| compound | symmetry | system | method | remark | total magnetic moment per atom [μB/atom] |
|---|---|---|---|---|---|
| MoFe2AlN | P4/mmm | - | r²SCAN+SOC | - | 0.8 |
| CoPdNi4 | P2/m | - | PBEsol | - | 0.8 |
| Mn2OsSi | Pmmm | +2.4% biaxial strain in the (100) plane, other dimensions held | r2SCAN | doubtful: the run may have ended in a false, metastable or unconverged electronic or spin state | 1.6 |
| FeCo2AlC | P4/mmm | -2% biaxial strain in the (100) plane | revTPSS | - | 0.3 |
| Ba2SrMn2O8 | R-3m | +1.5% biaxial strain in the (0001) plane, other dimensions held | HSE06 | - | 0.3 |
| NiPt5Fe2 | I4/mmm | -1.2% biaxial strain in the (001) plane | r2SCAN | - | 1.2 |
| Pt2CoAl | P4/mmm | - | r2SCAN | - | 0.5 |
| ilmenite-type CoTiO3 | - | - | BLYP | - | 0.6 |